{"compound": "monoclinic Li3MnO2F2", "space_group": "Cc, no. 9", "method": "r²SCAN+U", "formation energy per atom [eV/atom]": -2.63}
{"compound": "Mn3Ge7", "space_group": "Im-3m", "method": "DFT (r2SCAN)", "formation energy per atom [eV/atom]": 0.18}
{"compound": "tetragonal BaCr5Fe3", "space_group": "P4/nmm, no. 129", "method": "DFT (r2SCAN)", "formation energy per atom [eV/atom]": 0.29}
{"compound": "rhombohedral Zn3TeO6", "space_group": "R3, no. 146", "method": "DFT (r2SCAN)", "formation energy per atom [eV/atom]": -1.44}
{"compound": "vaterite-type YBO3", "space_group": "C2/c", "method": "r²SCAN+rVV10", "formation energy per atom [eV/atom]": -3.43}
{"compound": "breyite (CaSiO3)", "method": "DFT (r2SCAN)", "formation energy per atom [eV/atom]": -3.26, "experiment": "formation enthalpy = -1628.4 kJ/mol (α (cyclowollastonite), 298.15 K)"}
{"compound": "Ta2MoN", "space_group": "P21/c", "method": "DFT (r2SCAN)", "formation energy per atom [eV/atom]": -0.72}
{"compound": "monoclinic CuV8O20", "space_group": "P2/m, no. 10", "method": "DFT (r2SCAN)", "formation energy per atom [eV/atom]": -2.37}
{"compound": "Ni2·H2O", "space_group": "Pc", "method": "r²SCAN+rVV10", "formation energy per atom [eV/atom]": -0.56}
{"compound": "triclinic LaBi2ScO6", "space_group": "P1, no. 1", "method": "r²SCAN+rVV10", "formation energy per atom [eV/atom]": -2.58}
{"compound": "Y8MnFe4Sc2GaO24", "space_group": "I41", "method": "DFT (r2SCAN)", "formation energy per atom [eV/atom]": -3.09}
{"compound": "trigonal CdC2Br2", "space_group": "P-3m1, no. 164", "method": "r²SCAN+D4", "formation energy per atom [eV/atom]": -0.61}